Calculations on trigonal MnZnS2 (space group P3m1) (spins alternating (10-10) planes) with HSE06 yield a magnetization M of 0.00 μB per atom.

Calculations on alpha-V2O5 with r2SCAN+D3(BJ) (remark: doubtful: it relaxed to a cell whose proportions differ from the given one's by over 8%) yield a strong optical absorption onset E_onset at 10 μm⁻¹ of 2.647 eV, a R(589 nm) of 22.37 %, a refractive index at 589 nm of 2.795, an imaginary refractive index (589 nm) of 0.000, a refractive index at 193 nm of 2.090 and an imaginary refractive index (193 nm) of 1.498. In experiments on V2O5 (Pmmn), the refractive index is 2.42.